Calculated properties

Formula & Space group & Functional & Remark & Energy of mixing from Sn6SiO8 and Pb6SiO8 in the F-43m structure [meV/atom] \\
\hline
orthorhombic SnPb$_5$SiO$_8$ & Imm2 & MACE-MPA-0+D3(BJ) (machine-learned potential) & doubtful: the cell and its end members may not have kept one structure & -7.849 \\
tetragonal Sn$_2$Pb$_4$SiO$_8$ & I$\bar{4}$m2 & MACE-MPA-0+D3(BJ) (machine-learned potential) & doubtful: the cell and its end members may not have kept one structure & -12.46 \\